Simulation summary

optB88-vdW predicts that D022 VPd3 in I4/mmm (-2% biaxial strain in the (001) plane) has an electronic density of states near the Fermi level (within about 0.2 eV) of 0.829 states/eV per atom, an average band velocity magnitude at EF of 3.146 10⁵ m/s, a spin polarization near EF of 27.91 % and a largest atomic spin magnetic moment of 0.563 μ_B.
r²SCAN predicts that CaYGaSi in Amm2 has a ΔEf of -0.7 eV atom⁻¹.
HSE06+D3(BJ) predicts that Zr2Sn2PtS10 in P-3m1 has a volume per atom of 21 Å3/atom.
PET-OMat-S (machine-learned potential) predicts that TaRuNiCu in Pmmm (-1.6% biaxial strain in the (001) plane) has a volume per atom of 13 Å3/atom.
AM05 gives Zr8FeNi3 in P422 (remark: doubtful: it includes the strain energy of another functional's geometry) an excess enthalpy over a mechanical mixture of I4/mcm Zr2Ni and I4/mcm Zr2Fe of 5.549 meV atom⁻¹.
PET-OMAD-S (machine-learned potential) predicts that Hg4Zn3Se2Te5 in R3m (+0.8% biaxial strain in the (11-20) plane) has a wavenumber of the lowest-lying optical phonon at the Brillouin zone centre (negative if imaginary) of 14.68 cm⁻¹.
AM05 gives TiWPtAl3 in Amm2 (-3% uniaxial strain along [010]) an electronic density of states near the Fermi level (within about 0.2 eV) of 0.322 states/eV per atom.
GGA-PBEsol predicts that ZrV5 in Cmmm has a wavenumber of the lowest-lying optical phonon at the Brillouin zone centre (negative if imaginary) of 52.79 cm⁻¹.
HSE06 predicts that AgCuIn2Te4 in I-42m has a calculated energy band gap of 0.7 eV.
MACE-MPA-0 (machine-learned potential) predicts that ScTiP2 in R-3m has a ΔEf of -1.3 eV atom⁻¹.
r²SCAN predicts that Si4GeSn3 in Cm (-1% uniaxial strain along [100]) has a strain energy Es of 0.927 meV atom⁻¹ and a uniaxial stress (+ tensile, − compressive) of -1.172 GPa.
WC predicts that YPt5 in F-43m has an electronic density of states near the Fermi level (within about 0.2 eV) of 0.898 states/eV per atom.
GFN1-xTB (tight binding) gives GeCSi6 in Pm an electronic density of states near the Fermi level (within about 0.4 eV) of 0.125 states/eV per atom, a max. Γ phonon freq. (computed cell) of 578.7 cm⁻¹ and an excess enthalpy over a mechanical mixture of P2/m GeSi3 and P2/m CSi3 of 13.94 meV atom⁻¹.
GGA-PBEsol gives YGa4ScN6 in P3m1 a static relative permittivity of 13.
GGA-PBEsol gives NbVRuC in P-6m2 a K0 of 263 GPa.
GGA-PBEsol gives CsZnSb in P-6m2 a Debye temperature (elastic) of 187.4 K.